DFT results

According to PBEsol, Hf4C3N (space group R-3m) (+2.4% (11-20) biaxial strain, out-of-plane dimension fixed) has a density of electronic states g(E) within roughly 0.2 eV on either side of the Fermi level of 0.158 states/eV per atom and a mean biaxial stress (tension positive) of 13.94 GPa.
At the LDA level, AgPdLi2 (space group Fm-3m) shows a density of electronic states g(E) within roughly 0.2 eV on either side of the Fermi level of 0.241 states/eV per atom and an average electron speed at the Fermi level of 9.689 10⁵ m/s.
At the RPBE level, monoclinic barium bismuthate (space group C2/m) (applied [010]–[001] shear of +6.75%) shows a density of electronic states g(E) within roughly 0.2 eV on either side of the Fermi level of 0.080 states/eV per atom, an E_strained − E_unstrained of 10.99 meV per atom and a τ_shear of 3.004 GPa.
According to PBE, FeCoB2 (space group P21/m) (+3% uniaxial strain along [100]) has a density of electronic states g(E) within roughly 0.2 eV on either side of the Fermi level of 0.631 states/eV per atom, a spin polarization ratio near the Fermi energy of -67.03 %, a largest on-site spin moment of 1.124 μ_B, an E_strained − E_unstrained of 6.368 meV per atom and a uniaxial stress (+ tensile, − compressive) of 8.538 GPa.
According to LDA, Se (space group Pmma) has a density of electronic states g(E) within roughly 0.2 eV on either side of the Fermi level of 0.461 states/eV per atom and an average electron speed at the Fermi level of 10.01 10⁵ m/s.
At the PBE level, cobalt aluminide (space group Cm) shows a density of electronic states g(E) within roughly 0.2 eV on either side of the Fermi level of 0.827 states/eV per atom, a spin polarization ratio near the Fermi energy of -24.39 % and a largest on-site spin moment of 0.553 μ_B.
At the r²SCAN level, a two-dimensional crystal of gallium(III) telluride shows a density of electronic states g(E) within roughly 0.2 eV on either side of the Fermi level of 0.390 states/eV per atom.
At the PBEsol level, GaAu2Sb (space group Pmn21) (in the unit cell of Pt2GaSb) shows a density of electronic states g(E) within roughly 0.2 eV on either side of the Fermi level of 0.376 states/eV per atom.
At the AM05 level, ThCr2Si2-type Pd2LaAs2 (under biaxial strain of +1.5% in the (001) plane) shows a density of electronic states g(E) within roughly 0.2 eV on either side of the Fermi level of 0.324 states/eV per atom.
According to PBE+rVV10L, Hf4CSb4 (space group I4/mmm) has a density of electronic states g(E) within roughly 0.2 eV on either side of the Fermi level of 0.884 states/eV per atom.
At the r²SCAN level, MoW2Si6 (space group C2/m) (under biaxial strain of -1% in the (010) plane) shows a density of electronic states g(E) within roughly 0.2 eV on either side of the Fermi level of 0.069 states/eV per atom, an E_strained − E_unstrained of 4.770 meV per atom and a mean biaxial stress (tension positive) of -5.686 GPa.
According to LDA, PtPdRu2Si2 (space group P-6m2) has a density of electronic states g(E) within roughly 0.2 eV on either side of the Fermi level of 0.683 states/eV per atom.
According to r²SCAN, WRuO5 (space group Amm2) has a density of electronic states g(E) within roughly 0.2 eV on either side of the Fermi level of 0.238 states/eV per atom.
According to PBE, lanthanum hexaboride (space group Pm-3m) (in the unit cell of SrB6) has a density of electronic states g(E) within roughly 0.2 eV on either side of the Fermi level of 0.136 states/eV per atom.
According to PBE, Sn4Ag3 (space group Amm2) (in the unit cell of Ag3In4) has a density of electronic states g(E) within roughly 0.2 eV on either side of the Fermi level of 0.440 states/eV per atom.
According to PBE, B2 MoW (-3% uniaxial deformation along [111]) has a density of electronic states g(E) within roughly 0.2 eV on either side of the Fermi level of 0.528 states/eV per atom, an E_strained − E_unstrained of 16.45 meV per atom and a uniaxial stress (+ tensile, − compressive) of -11.37 GPa.
At the PBE+D3(BJ) level, Au3Ag3Sb2 (space group R3m) (P = 16 GPa) shows a density of electronic states g(E) within roughly 0.2 eV on either side of the Fermi level of 0.386 states/eV per atom.
According to r²SCAN, LiInO (space group P4/mmm) (under biaxial strain of -1.6% in the (110) plane) has a density of electronic states g(E) within roughly 0.2 eV on either side of the Fermi level of 0.119 states/eV per atom.
According to PBEsol, CuAu2Pd2Co (space group Pm) (under biaxial strain of +2% in the (001) plane) has a density of electronic states g(E) within roughly 0.2 eV on either side of the Fermi level of 1.018 states/eV per atom, a spin polarization ratio near the Fermi energy of -65.86 % and a largest on-site spin moment of 2.020 μ_B.
According to PBEsol, Sn3Si5 (space group Pm) (in the unit cell of Ge3Si5) has a density of electronic states g(E) within roughly 0.2 eV on either side of the Fermi level of 0.056 states/eV per atom.
According to WC, LiCNi3 (space group Pm-3m) (in the unit cell of MgCNi3) has a density of electronic states g(E) within roughly 0.2 eV on either side of the Fermi level of 1.032 states/eV per atom and a largest on-site spin moment of 0.000 μ_B.
According to PBEsol, NiIrRu2 (space group P3m1) has a density of electronic states g(E) within roughly 0.2 eV on either side of the Fermi level of 0.969 states/eV per atom and an average electron speed at the Fermi level of 4.099 10⁵ m/s.
At the revPBE level, GePb2 (space group P-3m1) shows a density of electronic states g(E) within roughly 0.2 eV on either side of the Fermi level of 0.232 states/eV per atom.
At the PBEsol level, InAgCd2 (space group F-43m) shows a density of electronic states g(E) within roughly 0.2 eV on either side of the Fermi level of 0.370 states/eV per atom and an average electron speed at the Fermi level of 12.79 10⁵ m/s.